compound; system; method; remark; result
[Pt(C2H3O2)(H2O)3]+ (solvent: water); "square planar, singlet, ligand bound by 1 carboxyl O; ligand, in any protonation state: acetate"; B3LYP-D4/C-PCM with no outer waters; -; "Pt–O(carboxyl) bond length 2.003 Å; shortest platinum–water bond length 2.032 Å; max. platinum–water bond length r(Pt–O_w) 2.070 Å"
[Pt(C2H4NO2)(H2O)2]+ (solvent: water); "square planar, singlet, ligand bound by 1 amine N and 1 carboxyl O; ligand, in any protonation state: glycinate"; B3LYP-D4/C-PCM with no outer waters; -; "Pt–O(carboxyl) bond length 1.994 Å; Pt–N coordination bond length for the ligand's amine group 2.020 Å; shortest platinum–water bond length 2.078 Å; max. platinum–water bond length r(Pt–O_w) 2.094 Å"
[Pt(C3H2O4)(H2O)2]⁰(aq); "square planar, singlet, ligand bound by 2 carboxyl O; ligand, in any protonation state: malonate"; B3LYP-D4/C-PCM with no outer waters; a structure keeps a stray imaginary mode; "Pt–O(carboxyl) bond length 1.994 Å; distance between platinum and the coordinated water oxygen 2.079 Å"